DFT results

Q: What does r2SCAN ΔSCF give for an O atom (of a hydroxyl; neighbours Ga at 1.90 Å (which has 4 O), Zn at 2.07 Å (5 O); H at 0.978 Å; 0.98 Å from the defect) at interstitial H (charge +1; as a hydroxyl; nearest metals Ga at 2.4 Å, Zn at 2.6 Å, Zn at 2.8 Å, Ga at 2.8 Å and In at 3.0 Å) in amorphous oxide with a metal composition of In:Ga:Zn = 1:1:2 (remark: a learned potential made the glass; without the cell's charged background, about 0.2 eV higher per unit of positive charge)?
A: The O 1s core-level shift (CLS) from the mean O binding energy in the pristine film is 1.99 eV.

Task: estimate the rev-vdW-DF2 result for TiCp adsorbed on Si-terminated C49-TiSi2(021) (axes a < c < b) (remark: this method missed its lab check).
Answer: formation energy relative to Ti(s), CH4(g) and H2(g) 2.84 eV

Q: What does HISS give for interstitial O in amorphous In-Ga-Zn oxide (In:Ga:Zn = 3:2:1) (at a site where it rests at charge 0 as a peroxide ion, with O bonded to In at 2.14 Å, In at 2.14 Å, and O bonded to Zn at 1.96 Å, In at 2.24 Å, Zn at 2.30 Å) (remark: a learned potential made the glass; not checked against measurements, and a related check on crystals missed; a single hole may be bound too weakly; one site in one model)?
A: The effective two-electron correlation energy (U_eff) is -0.05 eV.

Q: What does r2SCAN give for titanium-doped wurtzite GaN (18.8% of the cation sites) with 6.25% compensating cation vacancies (stress-free, one quasi-random Ga36Ti9N48 cell, single domain) (remark: not checked against measurements)?
A: The elastic tensor component C11 is 293 GPa, the elastic tensor component C12 is 125 GPa, the elastic tensor component C13 is 97 GPa, the elastic tensor component C33 is 296 GPa and the elastic tensor component C44 is 80 GPa.

Task: estimate the HSE06//r2SCAN+rVV10 result for the reaction O(surface) + 2 HCl(g) → 2 Cl(surface) + H2O(g) on initially bare (110)-oriented rutile SnO2 after replacement of 1.6 × 10¹⁴ O atoms/cm² with 2 Cl per atom removed (1.29 nm² cell) (remark: not checked against measurements; sensitive to the slab's thickness).
Answer: ΔE_r averaged over coverage from 0 to this value -2.04 eV and average ΔE of reaction over the coverage range from 0.8 per nm² to the present coverage -2.07 eV

Task: estimate the r2SCAN+rVV10 result for polar orthorhombic (Pca21) Hf0.5Zr0.5O2 with La on 6.25% of the cation sites, Al on 6.25% of the cation sites and compensating vacancies on 3.12% of the O sites (stress-free, one quasi-random Hf14Zr14La2Al2O62 cell) (remark: the polar phase is strongly distorted).
Answer: mean strain-clamped static permittivity, electronic plus ionic 29.2, ε_11^S (static, a = long axis) 20.6, static relative permittivity ε_r along the b axis at constant strain 27.1 and static k value along the polar c axis at fixed strain 39.8

Task: estimate the B2GP-PLYP-D3(BJ)//ωB97X-D3(BJ) result for the gas-phase dissociative electron attachment e⁻ + C2F5CH=CH2 → CH2CHCF2CF2⁻ (as loosely held pieces) + F (parent molecule: 3,3,4,4,4-pentafluoro-1-butene) (remark: not checked against measurements).
Answer: 0 K thermochemical limit for the reaction 3.39 eV

Q: What does ωB97M-V/C-PCM//B3LYP-D4 give for the splitting of the Ti–N bond of Ti(OH)3-NHTi(OH)3 (a molecular model of the oxidised surface of titanium nitride) on reaction with H2SO4 in water (3 further explicit waters, etchant at 1 mol/L, its parts already together, a second alternative to the lowest path found, a path on which the metal first binds the new group) (remark: this method missed its lab check; the metal has fewer neighbors than in many solids, so may react far more easily than its film; the metal may hold too few waters; ωB97M-V's barriers on metals are below measured ones; forms with a further bridge, which can be much lower, were left out)?
A: The Gibbs free energy barrier at 25 °C (largest rise from the reactants or any preceding minimum) is 66.9 kJ mol⁻¹.

Q: What does r2SCAN+rVV10 give for single Ca atom on freestanding monolayer h-BN with a tetravacancy (one N and its three nearest neighbours missing) (where it lands, in a periodic sheet of 68 atoms)?
A: The highest occupied level relative to vacuum on the atom side is -5.95 eV and the lowest unoccupied level relative to vacuum on the atom side is -5.54 eV.

Task: estimate the LAK on r2SCAN geometries result for 4.5×10²⁰ cm⁻³ P-doped SiC (polytype 3C, F-43m, C-site dopant fraction 0.926%) (periodic array of neutral dopants, at the undoped r2SCAN lattice, no spin-orbit coupling) (remark: not checked against measurements).
Answer: impurity scattering potential for electrons (rms matrix element times cell volume) at q = 1.44 Å⁻¹ and 0.00 eV from the conduction band edge 82 eV Å³

Task: estimate the DD-r2SCAN result for C on Si's site next to interstitial H in diamond cubic Si (space group Fd-3m) (net spin 0 μB at charge +1 and 1 μB at charge 0).
Answer: generalised configuration coordinate offset ΔQ between the +1 and 0 charge states 0.98 amu^½ Å and peak atomic displacement for the +1/0 charge-state pair 0.11 Å

Q: What does r2SCAN give for Mn substituting for Ga (Mn_Ga) in IGZO (space group P2/m) (with its cations ordered, net spin 4 μB at charge 0 and 5 μB at charge -1) (remark: one charge would lose its carrier to a band; this method missed its lab check)?
A: The ε(0/-) − E_v is 2.33 eV and the E_c − ε(0/-) is -0.54 eV.